First-principles data

| Compound | System | Theory | Remark | Result |
|---|---|---|---|---|
| α-cristobalite SiO2(101) with 4.9 single silanols per nm² | band of the rock of CH3 bonded to C (mixed with the Si-O stretch of O bonded to Al and Si; the 2nd highest in wavenumber of 5 such; 3 modes per cell) at the reacting site after the step O-SiMe3* + [AlMe2(OiPr)]2 → O-Al2Me3(OiPr)2* + SiMe4 (earlier: SiMe3(NMe2) binds at O-H and loses NMe2 as HNMe2), 1.6 nm² cell | r2SCAN+rVV10 | such values missed their lab check in r2SCAN+rVV10; the product may have lower forms | min. harmonic freq. in the band 1125 cm⁻¹; harmonic frequency ω of the band's highest-frequency mode 1153 cm⁻¹ |
| fully OH-passivated Si(111) (one group on each first-layer atom) | band of the Hf-Cl stretch of Cl bonded to Hf (mixed with the motion of the slab's own bonds; 2 modes per cell) at the reacting site after the step O-H* + HfCl4 → O-HfCl3* + HCl, 1.2 nm² cell | r2SCAN+rVV10 | an idealized termination; the product may have lower forms; less sure, as it couples to atoms that were held | min. harmonic freq. in the band 341 cm⁻¹; harmonic frequency ω of the band's highest-frequency mode 373 cm⁻¹; ν̃_harm (E ⊥ surface) 368 cm⁻¹; harmonic IR band position for light polarized parallel to the surface 357 cm⁻¹ |